DFT results

At the r²SCAN+rVV10 level, Zn(OH)Cl [P6<sub>3</sub>mc] shows a mean electron effective mass of 0.35 m_e. According to r²SCAN, bismuth(III) arsenate [P2<sub>1</sub>/m] has a mean electron effective mass of 1.02 m_e. According to r²SCAN, without spin-orbit coupling, over all directions, AgGa6Br6Cl5 [P1] has a mean electron effective mass of 0.64 m_e. According to r²SCAN+rVV10, GaSnF7 [P21] has a mean electron effective mass of 0.46 m_e.